Calculated properties

crystal & space group & theory & mean distance from Nb to its 12 nearest neighbours [Å] \\
\hline
Al$_{6}$CoIr$_{2}$Nb$_{2}$Ti & No. 65 & DFT-r2SCAN & 2.872 \\